Simulation summary

At the r²SCAN+rVV10 level, a surface Al atom (bonded to 6 Al, and to F of the adsorbate; 0.3 Å above the adsorbate-free surface's top heavy atom; one of 2 alike) beside the adsorbed product of the step WF6 → WF5* + F* on Al(111) (clean surface) (coverage 0.91 per nm²) (remark: the product may have lower forms) shows a d_min(Al–Al) of 2.82 angstrom, a longest Al–Al bond length of 2.92 angstrom and a d(Al–F_ads) of 1.86 angstrom.